Simulation summary

Task: estimate the r2SCAN result for KMn2N2 (space group I4/mmm).
Answer: mass density 3.88 g/cm^3, energy relative to competing phases 32 meV atom⁻¹, cohesive energy 3.81 eV atom⁻¹ and electronic DOS g(EF) 0.82 per eV per atom